DFT results

## 2H-MoSe2:F (P63/mmc, [F] = 6.7×10²⁰ cm⁻³, 2.08% of Se sites), bulk layered crystal, periodic array of neutral dopants, at the undoped r2SCAN+rVV10 lattice, site symmetry m
r²SCAN+rVV10 results
remark: not checked against measurements; another form is close in energy, and other methods may prefer it
mean linear lattice strain if the cell were freed: -0.116 %
lattice strain along c if the cell were freed: -0.021 %
lattice strain perpendicular to c if the cell were freed: -0.164 %
linear lattice strain per dopant density: -1.73 Å³
calculated change in the band gap from the dopants' lattice strain alone: 0.002 eV